- SrPdGa<sub>4</sub> (space group Cmcm): r2SCAN shear modulus G 35.7 GPa, Young's modulus (Y) 90.7 GPa, lateral contraction ratio ν 0.27, density ρ 6.67 g/cm³, incompressibility K 65.1 GPa, universal anisotropic index 0.33
- MnTiO<sub>4</sub> (space group P2<sub>1</sub>/c): r²SCAN+U shear modulus G 123 GPa, Young's modulus (Y) 315 GPa, lateral contraction ratio ν 0.28, density ρ 4.68 g/cm³, incompressibility K 233 GPa, universal anisotropic index 1.7
- VCo<sub>2</sub>Pt<sub>6</sub> (space group Fmmm): r2SCAN shear modulus G 101 GPa, Young's modulus (Y) 266 GPa, lateral contraction ratio ν 0.32, density ρ 17.4 g/cm³, incompressibility K 240 GPa, universal anisotropic index 0.58
- Ta<sub>2</sub>Ni<sub>3</sub>Al (space group P6<sub>3</sub>/mmc): r2SCAN shear modulus G 102 GPa, Young's modulus (Y) 263 GPa, lateral contraction ratio ν 0.29, density ρ 11.8 g/cm³, incompressibility K 211 GPa, universal anisotropic index 0.04
- LaMg2GeSi (space group I4mm): r2SCAN shear modulus G 43.5 GPa, Young's modulus (Y) 107 GPa, lateral contraction ratio ν 0.23, density ρ 4.35 g/cm³, incompressibility K 66.6 GPa, universal anisotropic index 0.10
- cubic Ca<sub>2</sub>Sn: r2SCAN shear modulus G 23.2 GPa, Young's modulus (Y) 56.5 GPa, lateral contraction ratio ν 0.22, density ρ 3.08 g/cm³, incompressibility K 33.2 GPa, universal anisotropic index 0.11 [observed: Ca2Sn (Pnma): density = 3.47 g/cm³ (single crystal, 273 K)]
- La<sub>4</sub>Zn<sub>3</sub>Ga (space group R-3m): r2SCAN shear modulus G 26.1 GPa, Young's modulus (Y) 66.6 GPa, lateral contraction ratio ν 0.28, density ρ 6.42 g/cm³, incompressibility K 49.9 GPa, universal anisotropic index 0.72
- Ca<sub>2</sub>RhIr<sub>3</sub>Sb<sub>4</sub> (space group P-4m2): r2SCAN shear modulus G 26.6 GPa, Young's modulus (Y) 74.3 GPa, lateral contraction ratio ν 0.40, density ρ 9.68 g/cm³, incompressibility K 119 GPa, universal anisotropic index 0.42
- LaBiO4 (space group P21/c): r2SCAN shear modulus G 54.8 GPa, Young's modulus (Y) 143 GPa, lateral contraction ratio ν 0.31, density ρ 7.64 g/cm³, incompressibility K 124 GPa, universal anisotropic index 0.39
- RuZnSn<sub>4</sub> (space group I4/mcm): r2SCAN shear modulus G 51.3 GPa, Young's modulus (Y) 130 GPa, lateral contraction ratio ν 0.26, density ρ 8.48 g/cm³, incompressibility K 90.8 GPa, universal anisotropic index 0.38
- Pb<sub>2</sub>SiSe<sub>4</sub> (space group P2<sub>1</sub>/c): r²SCAN+rVV10 shear modulus G 11.6 GPa, Young's modulus (Y) 29.3 GPa, lateral contraction ratio ν 0.26, density ρ 6.34 g/cm³, incompressibility K 20.2 GPa, universal anisotropic index 1.4
- Ni6SiAs (space group P4/mmm): r2SCAN shear modulus G 95.1 GPa, Young's modulus (Y) 250 GPa, lateral contraction ratio ν 0.31, density ρ 8.76 g/cm³, incompressibility K 221 GPa, universal anisotropic index 0.12